RuHOF<sub>3</sub>* → RuOF<sub>3</sub>* + H* on Ru(0001); harmonic transition-state theory on RPBE//rev-vdW-DF2 (remark: further bonds break past the saddle); log10 of the forward rate constant in s⁻¹ (200 °C) 10.1; log10 of the forward rate constant in s⁻¹ (300 °C) 10.7; log10 of the forward rate constant in s⁻¹ (400 °C) 11.2; log10 of the backward rate constant in s⁻¹ (300 °C, per site at unit coverages) 6.0
reaction Mo((CH3)3CN)(N(CH3)2)2* → Mo(N(CH3)2)2* + (CH3)3CN* on Mo(110); harmonic transition-state theory on RPBE//rev-vdW-DF2 (remark: the saddle has no imaginary mode on a rigid slab); log10 of the forward rate constant in s⁻¹ (200 °C) 1.7; log10 of the forward rate constant in s⁻¹ (300 °C) 3.6; log10 of the forward rate constant in s⁻¹ (400 °C) 5.0; log10 of the backward rate constant in s⁻¹ (300 °C, per site at unit coverages) -6.7